Computed values

formula & symmetry & case & theory & calculated band-gap energy [eV] \\
\hline
SiC$_{7}$ & P$\bar{4}$3m, #215 & +2% (001) biaxial strain, out-of-plane dimension fixed & non-SCC DFTB+LJ (tight binding) & 5.4 \\
LiAgCl$_{2}$ & R$\bar{3}$m, #166 & - & LDA & 2.6 \\
2H-InCuO2 & P63/mmc & at 3 GPa & GW (G0W0 from PBE) & 1.4 \\
Sn$_{3}$PbSe$_{4}$ & Pm$\bar{3}$m, #221 & - & rev-vdW-DF2 & 0.0 \\